At the the Bethe-Salpeter equation for an X-ray absorption spectrum (on r2SCAN's bands) level, GaAlN2 in Pna21 (remark: at one of N's 2 sites) shows a cross-section at the first peak of the N K edge by the Bethe-Salpeter equation of 3.00 Mb.
At the the Bethe-Salpeter equation for an X-ray absorption spectrum (on r2SCAN's bands) level, orthorhombic ZnSnN<sub>2</sub> in Pna2<sub>1</sub>, #33 (remark: at one of N's 2 sites) shows a cross-section at the first peak of the N K edge by the Bethe-Salpeter equation of 2.05 Mb.
According to the Bethe-Salpeter equation for an X-ray absorption spectrum (on r2SCAN's bands), CdIn<sub>2</sub>GeN<sub>4</sub> in I-42m, #121 has a cross-section at the first peak of the N K edge by the Bethe-Salpeter equation of 2.22 Mb.
According to the Bethe-Salpeter equation for an X-ray absorption spectrum (on r2SCAN's bands), Mg<sub>2</sub>InPN<sub>4</sub> in Pmn2<sub>1</sub>, #31 (remark: at one of N's 3 sites) has a cross-section at the first peak of the N K edge by the Bethe-Salpeter equation of 1.22 Mb.
At the the Bethe-Salpeter equation for an X-ray absorption spectrum (on r2SCAN's bands) level, Sr<sub>2</sub>NI in R-3m, #166 shows a cross-section at the first peak of the N K edge by the Bethe-Salpeter equation of 2.75 Mb.
At the the Bethe-Salpeter equation for an X-ray absorption spectrum (on r2SCAN's bands) level, wurtzite-derived Mg<sub>2</sub>SbN<sub>3</sub> in Cmc2<sub>1</sub>, #36 (remark: at one of N's 2 sites) shows a cross-section at the first peak of the N K edge by the Bethe-Salpeter equation of 1.73 Mb.
According to the Bethe-Salpeter equation for an X-ray absorption spectrum (on r2SCAN's bands), W(N3)6 in P-3 (remark: at one of N's 6 sites) has a cross-section at the first peak of the N K edge by the Bethe-Salpeter equation of 5.82 Mb.
According to the Bethe-Salpeter equation for an X-ray absorption spectrum (on r2SCAN's bands), NH<sub>3</sub> in P2<sub>1</sub>2<sub>1</sub>2<sub>1</sub>, #19 has a cross-section at the first peak of the N K edge by the Bethe-Salpeter equation of 6.50 Mb.
According to the Bethe-Salpeter equation for an X-ray absorption spectrum (on r2SCAN's bands), CsNO<sub>2</sub> in P3<sub>1</sub>21, #152 has a cross-section at the first peak of the N K edge by the Bethe-Salpeter equation of 7.20 Mb.
At the the Bethe-Salpeter equation for an X-ray absorption spectrum (on r2SCAN's bands) level, AsN9 in P21/c (remark: at one of N's 9 sites) shows a cross-section at the first peak of the N K edge by the Bethe-Salpeter equation of 8.14 Mb.
At the the Bethe-Salpeter equation for an X-ray absorption spectrum (on r2SCAN's bands) level, CsNO3 in Pmmn shows a cross-section at the first peak of the N K edge by the Bethe-Salpeter equation of 7.09 Mb.
At the the Bethe-Salpeter equation for an X-ray absorption spectrum (on r2SCAN's bands) level, β-SrNH shows a cross-section at the first peak of the N K edge by the Bethe-Salpeter equation of 2.30 Mb.
At the the Bethe-Salpeter equation for an X-ray absorption spectrum (on r2SCAN's bands) level, ZnAlON in Pmc2<sub>1</sub>, #26 shows a cross-section at the first peak of the N K edge by the Bethe-Salpeter equation of 2.37 Mb.
At the the Bethe-Salpeter equation for an X-ray absorption spectrum (on r2SCAN's bands) level, BaHf4N6 in Cmcm (element: N, site: N4) (remark: at one of N's 4 sites) shows a cross-section at the first peak of the N K edge by the Bethe-Salpeter equation of 1.44 Mb.
At the the Bethe-Salpeter equation for an X-ray absorption spectrum (on r2SCAN's bands) level, Si<sub>2</sub>(CN<sub>2</sub>)N<sub>2</sub> in Aea2, #41 (remark: at one of N's 2 sites) shows a cross-section at the first peak of the N K edge by the Bethe-Salpeter equation of 3.88 Mb.
At the the Bethe-Salpeter equation for an X-ray absorption spectrum (on r2SCAN's bands) level, CuN3 in I41/amd (remark: at one of N's 2 sites) shows a cross-section at the first peak of the N K edge by the Bethe-Salpeter equation of 5.28 Mb.